Calculated properties

4H-SiC (space group P63mc, hexagonal), As_C center, 4H structure at 300 K, h site of the C sublattice, defect charge +1, 1 × 10^20 defects per cm³, scattering by free carriers omitted, single-mode RTA / PBEsol (partly with r2SCAN force constants) + T-matrix and Boltzmann transport (remark: the same calculation in r2SCAN missed its lab check on dopants that give free carriers; the defect's scattering is probably a little low) / vibrational frequency below which modes carry 50% of the phonon heat flux 2.6 THz / MFP at the 50% point of the phonon thermal conductivity accumulation function 1500 nm